DFT results

Formula, Symmetry, Case, Functional, Remark, Isotropic ⁷⁵As hyperfine coupling a [MHz], Axial ⁷⁵As hyperfine coupling b (A∥ = a + 2b) [MHz]
GaAs, -, "interstitial N atom (N_i), charge 0, spin 1/2, about C2v symmetry, nucleus: As with 4 Ga at 2.43 to 2.46 Å, 3.67 Å from the atom with the most spin, mean of 4 alike", HSE06, the isotropic part lacks core polarization; in a test radical the isotropic part was over 25% off the all-electron value, 39.9, 7.02
quartz (SiO2), #154, "As–As defect pair (As_Si–As_Si), charge +1, spin 1/2, about C1 symmetry, nucleus: As with 4 O at 1.68 Å, part of the defect, 3.15 Å from the atom with the most spin", HSE06, this charge is never the stable one; the isotropic part lacks core polarization; in a test radical the isotropic part was over 25% off the all-electron value, -13.7, 4.35